First-principles data

r²SCAN+rVV10 predicts that CoFeSe3 in P21/m has a maximum on-site magnetic moment of 2.98 μ_B, a net magnetization of 0.00 T, an unsigned degree of spin polarisation at EF of 0.00 % and a ferromagnetic stabilization energy relative to the lowest competing magnetic order of -236 meV per magnetic atom. r²SCAN+rVV10 gives Hg3Bi2P4 in Pm an average volume per atom of 24.7 A^3/atom. r²SCAN+rVV10 predicts that Bi2VTe5 in Pm (remark: the magnetic order is undecided) has a net spin moment of 0.38 μ_B/atom. r²SCAN+rVV10 predicts that Sc3TiMnP5 in P3m1 (remark: the magnetic order is undecided) has a net spin moment of 0.39 μ_B/atom. r²SCAN+rVV10 predicts that MgNi5As4 in C2 has an average volume per atom of 14.0 A^3/atom. r2SCAN gives SrCuAsF7 in P-1 a net spin moment of 0.00 μ_B/atom. r2SCAN gives a (20-21)-oriented surface of Fe3Ni in P63/mmc an electron work function of 4.64 eV. r2SCAN predicts that Co13Ga3 in Amm2 has a bulk modulus K of 185 GPa.